Benchmark for Sr3Ir4Sn13 (Pm-3n)

Band gap
- calculated, r2SCAN: 0.00 eV
- lab: 0 eV (Pr3Rh4Sn13 type, cP40, a metal, no gap)